HSE predicts that a neutral P monovacancy (8-fold site) in Rh4CaP3 (P4/mmm) (32-atom supercell, elemental reference states) (remark: doubtful: it includes the strain energy of another functional's geometry) has an E_form of 3.48 eV.
r²SCAN gives Ag2Au9Pd (P4/mmm) a density of states within about 0.4 eV of the Fermi energy of 0.283 states/eV per atom.